SrAgHg in Pnma
functional: r2SCAN meta-GGA
E_f: -0.43 eV/atom

HfRh in Pm-3m, (221) surface
functional: r²SCAN+rVV10
E_vac − EF: 3.76 eV

ScInSe2 in R-3m
functional: r2SCAN meta-GGA
E_f: -1.36 eV/atom

MgCdPo2 in R3m
functional: HSE06 hybrid DFT
calculated lowest direct bandgap: 0.84 eV
calculated band-gap energy (incl. SOC): 0.00 eV

tetragonal Cu2SmSi2 in I4/mmm, (103) surface plane
functional: the study of adsorption in BEEF-vdW (on RPBE's structures)
BEEF-vdW ensemble standard deviation of the OH adsorption energy: 0.21 eV
standard deviation of the chlorine adsorption energy over the BEEF-vdW ensemble: 0.16 eV
BEEF-vdW error estimate for the adsorption energy of Cl relative to that of OH: 0.08 eV

wurtzite InP in P6_3mc, (10-10) surface plane
functional: the study of adsorption in HSE06 (starting from r²SCAN's structures)
E_ads(H) from HSE06: 0.15 eV

monoclinic Sn2Zn2SbP3 in C2
functional: the study of doping limits (r²SCAN+rVV10, against HSE06's band edges)
E_CBM − E_pin for n-type doping: 0.203 eV
p-type doping limit above the VBM: -0.23 eV

orthorhombic InCa3P3 in Pnma
functional: r2SCAN meta-GGA
magnetization M: 0.00 μB per atom